{"compound": "Hf2SnC MAX phase", "space_group": "P63/mmc", "method": "the Boltzmann equation for a metal (on r2SCAN's electron-phonon coupling, with PBEsol's spin-orbit correction)", "electron mean free path λ at 300 K (r2SCAN, with any SOC correction) [nm]": 8.9, "resistivity due to electron-phonon scattering at 300 K [uOhm cm]": 17.07, "electrical resistivity of a square nanowire 8 nm wide at 300 K (r2SCAN, with any SOC correction) [uOhm cm]": 25.0, "τ_Drude (300 K, r2SCAN, SOC-corrected where applicable) [fs]": 11.2, "ratio of worst-direction to best-direction resistivity in r2SCAN, after any SOC correction": 2.53, "phonon-limited resistivity at 300 K along the most conductive direction (r2SCAN, with any spin-orbit correction) [uOhm cm]": 13.63}
{"compound": "CaCuCd2", "space_group": "Cmcm", "method": "phonons alone in r2SCAN, at 300 K", "electron mean free path λ at 300 K (r2SCAN, with any SOC correction) [nm]": 12.0, "ρ_ph(300 K) from r2SCAN with any SOC correction [uOhm cm]": 14.33}
{"compound": "Sc3NbPd12", "space_group": "P4/mmm", "method": "phonons alone in r2SCAN, at 300 K", "electron mean free path λ at 300 K (r2SCAN, with any SOC correction) [nm]": 25.5, "resistivity due to electron-phonon scattering at 300 K [uOhm cm]": 12.06}
{"compound": "Zr3GaN", "space_group": "Cmcm", "method": "phonons alone in r2SCAN, at 300 K", "electron mean free path λ at 300 K (r2SCAN, with any SOC correction) [nm]": 4.7, "ρ_ph(300 K) from r2SCAN with any SOC correction [uOhm cm]": 33.33}
{"compound": "CeNi2Al", "space_group": "P63/mmc", "method": "the Boltzmann equation for a metal (on r2SCAN's electron-phonon coupling, with PBEsol's spin-orbit correction)", "electron mean free path λ at 300 K (r2SCAN, with any SOC correction) [nm]": 5.5, "resistivity due to electron-phonon scattering at 300 K [uOhm cm]": 28.01, "electrical resistivity of a square nanowire 8 nm wide at 300 K (r2SCAN, with any SOC correction) [uOhm cm]": 35.4, "τ_Drude (300 K, r2SCAN, SOC-corrected where applicable) [fs]": 16.5, "ratio of worst-direction to best-direction resistivity in r2SCAN, after any SOC correction": 1.93, "phonon-limited resistivity at 300 K along the most conductive direction (r2SCAN, with any spin-orbit correction) [uOhm cm]": 23.51}
{"compound": "CuNbTe2", "space_group": "No. 11", "method": "the Boltzmann equation for a metal (on r2SCAN's electron-phonon coupling, with PBEsol's spin-orbit correction)", "electron mean free path λ at 300 K (r2SCAN, with any SOC correction) [nm]": 3.8, "ρ_ph(300 K) from r2SCAN with any SOC correction [uOhm cm]": 128.25, "electrical resistivity of a square nanowire 8 nm wide at 300 K (r2SCAN, with any SOC correction) [uOhm cm]": 178.4, "τ_Drude (300 K, r2SCAN, SOC-corrected where applicable) [fs]": 10.8, "resistivity anisotropy ρ_max/ρ_min": 2.98, "electron-phonon resistivity at 300 K along the direction of highest conductivity [uOhm cm]": 83.28}
{"compound": "Y3As2Te", "space_group": "No. 164", "method": "the Boltzmann equation for a metal (on r2SCAN's electron-phonon coupling, with PBEsol's spin-orbit correction)", "electron mean free path λ at 300 K (r2SCAN, with any SOC correction) [nm]": 15.3, "resistivity due to electron-phonon scattering at 300 K [uOhm cm]": 19.95, "electrical resistivity of a square nanowire 8 nm wide at 300 K (r2SCAN, with any SOC correction) [uOhm cm]": 41.7, "τ_Drude (300 K, r2SCAN, SOC-corrected where applicable) [fs]": 21.2, "ratio of worst-direction to best-direction resistivity in r2SCAN, after any SOC correction": 2.98, "phonon-limited resistivity at 300 K along the most conductive direction (r2SCAN, with any spin-orbit correction) [uOhm cm]": 15.53}
{"compound": "Sc4P3S", "space_group": "No. 65", "method": "phonons alone in r2SCAN, at 300 K", "electron mean free path λ at 300 K (r2SCAN, with any SOC correction) [nm]": 16.2, "ρ_ph(300 K) from r2SCAN with any SOC correction [uOhm cm]": 13.71}
{"compound": "anti-CdI2-type tantalum hemicarbide", "method": "the Boltzmann equation for a metal (on r2SCAN's electron-phonon coupling, with PBEsol's spin-orbit correction)", "electron mean free path λ at 300 K (r2SCAN, with any SOC correction) [nm]": 14.0, "ρ_ph(300 K) from r2SCAN with any SOC correction [uOhm cm]": 26.74, "electrical resistivity of a square nanowire 8 nm wide at 300 K (r2SCAN, with any SOC correction) [uOhm cm]": 55.1, "τ_Drude (300 K, r2SCAN, SOC-corrected where applicable) [fs]": 24.6, "resistivity anisotropy ρ_max/ρ_min": 1.38, "electron-phonon resistivity at 300 K along the direction of highest conductivity [uOhm cm]": 21.85}
{"compound": "Ta5Sb4", "space_group": "No. 87", "method": "the Boltzmann equation for a metal (on r2SCAN's electron-phonon coupling, with PBEsol's spin-orbit correction)", "electron mean free path λ at 300 K (r2SCAN, with any SOC correction) [nm]": 5.4, "resistivity due to electron-phonon scattering at 300 K [uOhm cm]": 62.83, "electrical resistivity of a square nanowire 8 nm wide at 300 K (r2SCAN, with any SOC correction) [uOhm cm]": 73.3, "τ_Drude (300 K, r2SCAN, SOC-corrected where applicable) [fs]": 13.2, "ratio of worst-direction to best-direction resistivity in r2SCAN, after any SOC correction": 1.57, "phonon-limited resistivity at 300 K along the most conductive direction (r2SCAN, with any spin-orbit correction) [uOhm cm]": 47.65}
{"compound": "ZnTi5N6", "space_group": "No. 12", "method": "phonons alone in r2SCAN, at 300 K", "electron mean free path λ at 300 K (r2SCAN, with any SOC correction) [nm]": 3.1, "ρ_ph(300 K) from r2SCAN with any SOC correction [uOhm cm]": 37.35}
{"compound": "Er2Cu2In", "space_group": "No. 127", "method": "phonons alone in r2SCAN, at 300 K", "electron mean free path λ at 300 K (r2SCAN, with any SOC correction) [nm]": 3.6, "resistivity due to electron-phonon scattering at 300 K [uOhm cm]": 41.67}